HSE06@PBE gives a 2D form of 4H-tin(IV) sulfide (3 layers thick) an ionization potential (IP) of 7.2 eV. Experiment gives SnS2 (P-3m1) an ionisation energy of 6.44 eV (single crystal, 300 K, slight surface contamination, possible band bending, XPS).
SevenNet-l3i5 (machine-learned potential) predicts that orthorhombic Al5InAs4Sb2 (C222, No. 21) has an incompressibility of 58 GPa.
PBE+rVV10L predicts that orthorhombic Na2BiSbSe4 (Imma, No. 74) (remark: doubtful: it includes the strain energy of another functional's geometry) has an E_mix (ref. NaBiSe2 and NaSbSe2, both Fd-3m) of 1.059 meV/atom.
PBE+D3 predicts that monoclinic Mg5CdO6(100) surface (C2/m, No. 12) (slab thickness = 9.2 Å) (remark: doubtful: it includes the strain energy of another functional's geometry) has a surface energy of 2.7 J m-2.
DFT (PBEsol) predicts that a slab cut parallel to the (110) plane of ScRu (roughly 9 Å in thickness, outermost Sc sites occupied by Nb) has a DOS within ~0.2 eV of E_F of 0.778 states/eV per atom.
DFT (PBE) gives the (11-20) surface of ferroelectric LiNbO3 (R3c) (5.1 Å film) an ionization potential (IP) of 6.2 eV.
DFT (PBE) gives monoclinic Fe3Co2Pt(100) surface (P2/m, No. 10) (slab thickness = 6.3 Å) a calculated band gap of 0.0 eV.
PBE+D3 gives the (100) surface of InAl2PAs2 (Imm2) (8.2 Å film) an EA of 4.1 eV.
PBE+D3(BJ) gives orthorhombic ordered Ga0.5Al0.5Sb(010) surface (Pmc2_1, No. 26) (slab thickness = 7.6 Å) an EA of 3.8 eV.
PW91 gives orthorhombic ordered MoGe0.5Si1.5(010) surface (Amm2, No. 38) (slab thickness = 9.1 Å) a WF of 4.4 eV.
DFT (PBEsol) gives a sulfur atom occupying a nitrogen lattice site (3-fold site) in trigonal magnesium silicon nitride (P3m1, No. 156) (1 out of 18) a unit cell dimension a of 3.151 Å, a c-axis lattice parameter of 5.306 Å, an average bond length at the dopant site (3 nearest neighbors) of 2.312 Å and a volumetric strain based on volume per atom of 5.029 %.
DFT (PBEsol) predicts that a neutral cesium vacancy in α-cesium chloride (Pm-3m, No. 221) (32-atom supercell) (remark: doubtful: the moment doesn't fit the electron count, so bands are partly filled on this k-mesh) has a total magnetic moment per cell of 0.772 Bohr magnetons and a largest local spin magnetic moment μ_spin of 0.056 Bohr magnetons.
DFT (PBE) gives neutral copper at an interstitial site in rhombohedral ScZnInO4 (R3m, No. 160) (28-atom supercell) a calculated largest E_g near the Fermi energy of 0.464 eV and a calculated E_LUMO − E_HOMO of 0.000 eV.
rev-vdW-DF2 predicts that ω-titanium(10-10) surface (slab thickness = 14.5 Å) has a WF of 3.6 eV. Experiment gives Ti (P63/mmc) a work function of 4.1 eV (photoelectric).
DFT (r2SCAN) gives monoclinic ordered MgGe0.5Si0.5N2 (P2_1, No. 4) an effective mass of electrons of 0.32 m₀.
DFT (r2SCAN) gives neutral interstitial lithium in tetragonal BaLiAgGeSe4 (I-4, No. 82) (32-site supercell, all Δμ = 0 relative to the elemental phases) a formation energy E_f of -0.1 eV.
DFT (PBEsol) gives the (110) surface of Cu (Fm-3m) (6.3 Å film) a WF of 4.4 eV. Measurements on it find a work function of 4.48 eV (fcc, single crystal, (110) face, photoemission).
DFT (PBEsol) predicts that rock-salt NbC (Fm-3m) (remark: doubtful) has a DOS within ~0.4 eV of E_F of 0.358 states/eV per atom.
PBE+D3(BJ) gives a 2D form of monoclinic ordered Mg0.5Hg0.5I2 (P2_1/m, No. 11) (1-layer) (remark: doubtful) an orientationally averaged effective hole mass (harmonic average) of 0.826 m₀.
DFT (PBE) predicts that orthorhombic ordered PbS0.5Te0.25Se0.25 (Fmm2, No. 42) (remark: doubtful: it includes the strain energy of another functional's geometry) has an E_mix (ref. Pb2STe and Pb2SSe, both Pmm2) of 7.397 meV/atom.
HSE06@PBE gives Sn3PtSe4S4 (C2/m) a calculated band gap of 0.8 eV.
DFT (r2SCAN) predicts that an oxygen atom occupying a nitrogen lattice site in anti-NiAs-type niobium mononitride (1 out of 18) (remark: doubtful: it includes the strain energy of another functional's geometry) has a substitutional energy of -1.0 eV.
r2SCAN+D3(BJ) predicts that NaLiNb2Br12 (Pc) (remark: doubtful: it includes the strain energy of another functional's geometry) has an enthalpy of formation of -1.4 eV atom⁻¹.
PET-MAD-S 1.6 (machine-learned potential) predicts that Zn3PbSn2As5P (I212121) has a Voigt–Reuss–Hill shear modulus of 31.89 GPa, an isotropic Young's modulus in the Voigt–Reuss–Hill (VRH) scheme of 80.96 GPa, a maximum zone-centre vibrational frequency of the computational cell of 316.2 cm^-1 and an E_mix (ref. Zn3PbSn2P6 and Zn3PbSn2As6, both P-4m2) of 0.304 meV/atom.